- amorphous gallium-zinc oxide (1:2 Ga:Zn), Ga atom (neighbours O at 1.82, 1.83, 1.87 and 1.90 Å; nearest metal Zn at 3.03 Å; 4.18 Å from the defect) at interstitial H (charge 0; as H on metal; nearest metals Zn at 1.7 Å, Ga at 1.9 Å, Ga at 2.7 Å, Zn at 2.9 Å and Ga at 2.9 Å): HSE06 on r2SCAN geometries (remark: a learned potential made the glass; the structure isn't a minimum in HSE06; this form is never the stable one in HSE06) local s spin magnetization inside the PAW sphere 0.001 electrons, p-electron spin moment of the atom within its PAW sphere 0.004 electrons, atomic d spin population ρ_d within the PAW radius 0.002 electrons
- amorphous 1:3:6 indium-gallium-zinc oxide, Zn atom (neighbours O at 1.90, 1.96 and 1.99 Å; nearest metal Zn at 2.64 Å; 1.96 Å from the defect) at an O vacancy (charge +1; the missing O was bonded to 4 Zn; nearest metals Zn at 1.9 Å, Zn at 2.0 Å, Zn at 2.8 Å, Zn at 2.9 Å and Zn at 3.2 Å): LAK on r2SCAN geometries (remark: a learned potential made the glass; this form is never the stable one in HSE06) local s spin magnetization inside the PAW sphere 0.054 electrons, p-electron spin moment of the atom within its PAW sphere 0.050 electrons, atomic d spin population ρ_d within the PAW radius 0.009 electrons
- a-InGaZnO4 (cooling rate 3 K/ps), O atom (neighbours In at 2.19 Å (which has 5 O), In at 2.21 Å (5 O), In at 2.23 Å (5 O), In at 2.32 Å (6 O); 2.64 Å from the defect) at an O vacancy (charge +1; the missing O was bonded to 2 In and 1 Zn; nearest metals Zn at 1.9 Å, In at 2.0 Å, In at 2.0 Å, Ga at 3.3 Å and Zn at 3.6 Å): HSE06 on r2SCAN geometries (remark: a learned potential made the glass; this form is never the stable one in HSE06) local s spin magnetization inside the PAW sphere 0.013 electrons, p-electron spin moment of the atom within its PAW sphere 0.070 electrons
- amorphous gallium-zinc oxide (5:1 Ga:Zn), O atom (neighbours Ga at 1.90 Å (which has 4 O), Ga at 1.90 Å (3 O), Ga at 2.01 Å (5 O); 2.61 Å from the defect) at an O vacancy (charge +1; the missing O was bonded to 1 Ga and 2 Zn; nearest metals Ga at 1.9 Å, Zn at 2.3 Å, Zn at 2.5 Å, Ga at 3.3 Å and Ga at 3.5 Å): HSE06 on r2SCAN geometries (remark: a learned potential made the glass; this form is never the stable one in HSE06) local s spin magnetization inside the PAW sphere 0.008 electrons, p-electron spin moment of the atom within its PAW sphere 0.056 electrons
- amorphous indium-gallium oxide (1:5 In:Ga), O atom (neighbours Ga at 1.82 Å (which has 4 O), Ga at 1.87 Å (3 O), Ga at 2.03 Å (5 O); 3.07 Å from the defect) at an O vacancy (charge +1; the missing O was bonded to 3 Ga; nearest metals Ga at 1.7 Å, Ga at 1.9 Å, Ga at 2.3 Å, In at 3.5 Å and Ga at 3.7 Å): r²SCAN (remark: a learned potential made the glass; this form is never the stable one in HSE06) local s spin magnetization inside the PAW sphere 0.003 electrons, p-electron spin moment of the atom within its PAW sphere 0.067 electrons
- amorphous indium-zinc oxide (1:2 In:Zn), O atom (neighbours Zn at 1.89 Å (which has 2 O), Zn at 1.99 Å (4 O), Zn at 2.06 Å (4 O), In at 2.11 Å (5 O); 2.77 Å from the defect) at an O vacancy holding one H (charge 0; as H on metal; the missing O was bonded to 1 In and 3 Zn; nearest metals Zn at 2.0 Å, Zn at 2.2 Å, Zn at 2.3 Å, In at 2.4 Å and Zn at 2.7 Å): HSE06 on r2SCAN geometries (remark: a learned potential made the glass; it may ionize in a larger cell; this form is never the stable one in HSE06) local s spin magnetization inside the PAW sphere 0.008 electrons, p-electron spin moment of the atom within its PAW sphere 0.071 electrons
- amorphous 1:4:1 indium-gallium-zinc oxide, Ga atom (neighbours O at 1.82, 1.83 and 1.93 Å; nearest metal Ga at 2.89 Å; 1.74 Å from the defect) with the most spin in its sphere at an O vacancy (charge +1; the missing O was bonded to 3 Ga; nearest metals Ga at 1.7 Å, Ga at 1.9 Å, Ga at 2.6 Å, Zn at 3.4 Å and Ga at 3.4 Å): LAK on r2SCAN geometries (remark: a learned potential made the glass; this form is never the stable one in HSE06) local s spin magnetization inside the PAW sphere 0.072 electrons, p-electron spin moment of the atom within its PAW sphere 0.094 electrons, atomic d spin population ρ_d within the PAW radius 0.010 electrons
- amorphous In-Ga-Zn oxide (In:Ga:Zn = 1:1:2), In atom (neighbours O at 2.06, 2.07, 2.07 and 2.07 Å; nearest metal Zn at 3.12 Å; 2.58 Å from the defect) at an O vacancy (charge +1; the missing O was bonded to 2 In and 1 Ga; nearest metals In at 2.1 Å, Ga at 2.5 Å, In at 2.6 Å, Zn at 3.1 Å and In at 4.0 Å): r²SCAN (remark: a learned potential made the glass; this form is never the stable one in HSE06) local s spin magnetization inside the PAW sphere 0.005 electrons, p-electron spin moment of the atom within its PAW sphere 0.006 electrons, atomic d spin population ρ_d within the PAW radius 0.007 electrons
- amorphous 1:2:1 indium-gallium-zinc oxide, In atom (neighbours O at 2.05, 2.07, 2.21 and 2.46 Å; nearest metal Ga at 3.00 Å; 3.46 Å from the defect) with the most spin in its sphere at an O vacancy holding one H (charge 0; as H on metal; the missing O was bonded to 1 In and 2 Ga; nearest metals Ga at 1.9 Å, Ga at 1.9 Å, Zn at 3.0 Å, Ga at 3.1 Å and Ga at 3.2 Å): r²SCAN (remark: a learned potential made the glass; this form is never the stable one in HSE06) local s spin magnetization inside the PAW sphere 0.163 electrons, p-electron spin moment of the atom within its PAW sphere 0.082 electrons, atomic d spin population ρ_d within the PAW radius -0.001 electrons
- amorphous 1:3:2 indium-gallium-zinc oxide, O atom (neighbours Ga at 1.84 Å (which has 4 O), Ga at 1.88 Å (3 O), Zn at 2.03 Å (4 O), Zn at 2.37 Å (5 O); 2.85 Å from the defect) at an O vacancy (charge +1; the missing O was bonded to 1 In, 1 Ga and 2 Zn; nearest metals Ga at 1.6 Å, Zn at 1.8 Å, In at 2.6 Å, Zn at 2.8 Å and Ga at 3.4 Å): HSE06 on r2SCAN geometries (remark: a learned potential made the glass; this form is never the stable one in HSE06) local s spin magnetization inside the PAW sphere 0.006 electrons, p-electron spin moment of the atom within its PAW sphere 0.051 electrons
- amorphous indium-gallium oxide (2:1 In:Ga), In atom (neighbours O at 2.06, 2.12 and 2.12 Å; nearest metal In at 3.26 Å; 3.37 Å from the defect) with the most spin in its sphere at an O vacancy holding one H (charge 0; as H on metal; the missing O was bonded to 2 In and 1 Ga; nearest metals Ga at 1.9 Å, In at 2.2 Å, In at 2.3 Å, In at 3.4 Å and In at 3.5 Å): r²SCAN (remark: a learned potential made the glass; this form is never the stable one in HSE06) local s spin magnetization inside the PAW sphere 0.168 electrons, p-electron spin moment of the atom within its PAW sphere 0.095 electrons, atomic d spin population ρ_d within the PAW radius 0.004 electrons
- amorphous Ga-Zn oxide (Ga:Zn = 1:5), Ga atom (neighbours O at 1.86, 1.86 and 1.87 Å; nearest metal Zn at 2.96 Å; 1.63 Å from the defect) with the most spin in its sphere at an O vacancy (charge +1; the missing O was bonded to 2 Ga and 1 Zn; nearest metals Ga at 1.6 Å, Zn at 2.0 Å, Ga at 2.9 Å, Zn at 3.0 Å and Ga at 3.4 Å): r²SCAN (remark: a learned potential made the glass; this form is never the stable one in HSE06) local s spin magnetization inside the PAW sphere 0.100 electrons, p-electron spin moment of the atom within its PAW sphere 0.105 electrons, atomic d spin population ρ_d within the PAW radius 0.008 electrons
- amorphous 4:1:1 indium-gallium-zinc oxide, In atom (neighbours O at 2.01, 2.06, 2.20, 2.22 and 2.36 Å; nearest metal In at 3.08 Å; 2.27 Å from the defect) at an O vacancy (charge +1; the missing O was bonded to 1 In, 1 Ga and 2 Zn; nearest metals Ga at 1.8 Å, In at 2.3 Å, Zn at 2.3 Å, Zn at 2.5 Å and Zn at 3.4 Å): LAK on r2SCAN geometries (remark: a learned potential made the glass; it may ionize in a larger cell; this form is never the stable one in HSE06) local s spin magnetization inside the PAW sphere 0.006 electrons, p-electron spin moment of the atom within its PAW sphere 0.013 electrons, atomic d spin population ρ_d within the PAW radius 0.010 electrons
- amorphous gallium-zinc oxide (1:1 Ga:Zn), Zn atom (neighbours O at 1.84, 1.91 and 2.05 Å; nearest metal Zn at 2.87 Å; 2.02 Å from the defect) at an O vacancy (charge +1; the missing O was bonded to 2 Ga and 2 Zn; nearest metals Ga at 1.7 Å, Zn at 2.0 Å, Ga at 2.5 Å, Zn at 2.7 Å and Zn at 2.9 Å): LAK on r2SCAN geometries (remark: a learned potential made the glass; this form is never the stable one in HSE06) local s spin magnetization inside the PAW sphere 0.012 electrons, p-electron spin moment of the atom within its PAW sphere 0.027 electrons, atomic d spin population ρ_d within the PAW radius 0.015 electrons
- amorphous 2:3:1 indium-gallium-zinc oxide, O atom (neighbours Ga at 1.84 Å (which has 4 O), Zn at 1.99 Å (5 O), In at 2.11 Å (5 O); 2.63 Å from the defect) at interstitial H (charge 0; as H on metal; nearest metals Zn at 1.9 Å, Zn at 1.9 Å, In at 2.8 Å, In at 3.0 Å and Ga at 3.2 Å): HSE06 on r2SCAN geometries (remark: a learned potential made the glass; this form is never the stable one in HSE06) local s spin magnetization inside the PAW sphere 0.002 electrons, p-electron spin moment of the atom within its PAW sphere 0.064 electrons
- a-Ga2O3, Ga atom (neighbours O at 1.84, 1.89, 1.92 and 2.11 Å; H at 1.71 Å; nearest metal Ga at 2.90 Å; 1.71 Å from the defect) at an O vacancy holding one H (charge 0; as H on metal; the missing O was bonded to 4 Ga; nearest metals Ga at 1.6 Å, Ga at 2.0 Å, Ga at 2.2 Å, Ga at 2.2 Å and Ga at 3.3 Å): r²SCAN (remark: a learned potential made the glass; it may ionize in a larger cell; this form is never the stable one in HSE06) local s spin magnetization inside the PAW sphere 0.025 electrons, p-electron spin moment of the atom within its PAW sphere 0.028 electrons, atomic d spin population ρ_d within the PAW radius 0.007 electrons